Calculated properties

Crystal	Symmetry	Case	Method	Remark	Ionization potential (IP) [eV]
KNb3O6(SeO3)2	R32	(0001) face	r2SCAN	-	5.34
NaPrP2S6	P2_1/c	(100) face	r2SCAN	4f levels left out	6.33
Cu3TaTe4 (copper tantalum telluride)	I-4c2	(001) face	r2SCAN	-	4.78
MnSe	P63mc	(10-10) surface	r2SCAN	-	5.64
Ni2Cr2Ge2O9	P-3c1	(01-12) face	r2SCAN+U	-	5.91
Ga2IrNb3O12	P21/c	(001) surface	r2SCAN	-	6.38
rock-salt lanthanum nitride	-	(100) face	r2SCAN	-	2.98
AgScO2	Pna2_1	(110) face	r2SCAN	-	5.68